{"compound": "Sr₂CaInN", "space_group": "P4/mmm", "system": "Zr-for-Sr substitution, substitution level 1/16", "method": "vdW-DF2", "D(E) averaged from about 0.4 eV below to about 0.4 eV above EF [states/eV per atom]": 0.773}
{"compound": "Zn₂WCu₁₂", "space_group": "C2/m", "method": "r2SCAN", "average bond length from W to its 12 closest atoms [angstrom]": 2.618, "average bond length from Zn to its 12 closest atoms [angstrom]": 2.617}
{"compound": "Sc₄RhInGa₂", "space_group": "R-3m", "method": "HSE12s", "theoretical energy gap [eV]": 0.00}
{"compound": "Pd5Ni2", "space_group": "I4/mmm", "system": "(100) surface, 6.7 Å film", "method": "HLE17", "workfunction [eV]": 5.26}
{"compound": "InAl₇P₃As₅", "space_group": "Cm", "system": "neutral missing As atom (site 3 of 5), supercell of 48 atoms", "method": "AM05", "net spin magnetic moment per cell [μ_B]": 0.998, "maximum local spin moment [μ_B]": 0.050}
{"compound": "PbB₂ZrO₆", "space_group": "R-3", "system": "Ga-for-Pb substitution, substitution level 1/7", "method": "PBEsol", "energy of substitution [eV]": 1.91}
{"compound": "Y₂CuSe(100) surface", "space_group": "Cmcm", "system": "slab thickness = 7.7 Å", "method": "vdW-DF3-opt1", "workfunction [eV]": 3.12}
{"compound": "CaAgCu₄", "space_group": "F-43m", "system": "Hf-for-Ca substitution, substitution level 1/4", "method": "r2SCAN", "D(E) averaged from about 0.4 eV below to about 0.4 eV above EF [states/eV per atom]": 0.448}
{"compound": "Zr₈ZnN₄", "space_group": "P-1", "system": "neutral missing N atom, 26-site supercell, all Δμ = 0 relative to the elemental phases", "method": "r2SCAN+D3(BJ)-ATM", "ΔEf [eV]": 4.32}
{"compound": "Y₄NiPd₂PtAs₄", "space_group": "Pm", "method": "MACE-MPA-0 (machine-learned potential)", "heat of formation [eV/atom]": -1.15}
{"compound": "RuNi₃Si₈", "space_group": "Fmmm", "system": "neutral interstitial Ni, supercell of 24 atoms", "method": "revTPSS", "D(E) averaged from about 0.4 eV below to about 0.4 eV above EF [states/eV per atom]": 0.230}
{"compound": "Sc₂SiSe(11-20) surface", "space_group": "R-3m", "system": "slab thickness = 5.7 Å", "method": "LDA", "workfunction [eV]": 4.16}